Q: What does transition-state theory on rev-vdW-DF2//r²SCAN+rVV10 (no better than guessing on published processes) give for the initial uptake of dimethylbis(methylcyclopentadienyl)hafnium with no inhibitor on bare Pt(111) surface relative to amorphous SiO<sub>2</sub> with 4.1 OH nm⁻² (partial pressure of the precursor: 10 Pa) (remark: this method missed its lab check on sticking probabilities; first steps on ideal surfaces, not a film's selectivity; one patch of a glass that a learned potential made; the slab has a lower form; this approach missed its lab check on selectivity; uptake on Pt(111) may be too high)?
A: The log10 of the uptake selectivity for Pt(111) over SiO<sub>2</sub> (ratio of rates) at 150 °C is 1.4, the log10 of the uptake selectivity for Pt(111) over SiO<sub>2</sub> (ratio of rates) at 250 °C is 2.3 and the log10 of the uptake selectivity for Pt(111) over SiO<sub>2</sub> (ratio of rates) at 350 °C is 2.9.